{"compound": "SnAl7", "space_group": "P4/mmm", "system": "at the lattice parameters of GaAl7", "method": "PET-OMAD-S (machine-learned potential)", "bulk modulus B0 [GPa]": 100}
{"compound": "cinnabar-type HgSe", "space_group": "P3221", "system": "at the lattice parameters of HgS", "method": "GW (G0W0@PBE)", "computed band-gap energy [eV]": 0.86, "experiment": "unstrained HgSe (F-43m): band gap 0.0 eV (zero-gap material)"}